DFT results

MoCrC2 (space group P-3m1), neutral Cr vacancy (site 2 of 2), 32-atom cell | PBEsol+DMFT | largest persistent d-electron local moment in the paramagnet: 0.324 Bohr magnetons | maximum instantaneous local moment of a d shell: 1.911 Bohr magnetons
CCr2N3W2 (space group P-6m2, hexagonal) | HSEsol | density of states N(E) averaged over approximately EF ± 0.4 eV: 0.426 states/eV per atom
RhCo3Ni2Al6 (space group Fmmm) | DFT-r2SCAN | density of states N(E) averaged over approximately EF ± 0.4 eV: 0.272 states/eV per atom | spin polarization near the Fermi level: 19.02 % | highest spin magnetic moment among all atomic sites: 1.116 Bohr magnetons
Cl2Sb5Se18Y25 (space group C2, monoclinic), close pair | DFT-r2SCAN (remark: doubtful: the reference from which the result counts may be unsound) | pairwise interaction energy ΔE_int (positive = repulsive): -0.188 eV